According to r²SCAN, the neutral In vacancy in Sc$_{2}$InAl$_{2}$N$_{5}$ (space group R3m) (40-atom supercell, elemental reference states) (remark: doubtful: it includes the strain energy of another functional's geometry) has an E$_{f}$ of 4.60 eV. According to GGA-PBEsol, a neutral Hg-on-Zn antisite defect (site 2 of 3) in HgZnS$_{2}$ (space group P3m1) (36-atom supercell, elemental reference states) (remark: doubtful: it includes the strain energy of another functional's geometry) has an E$_{f}$ of 0.93 eV.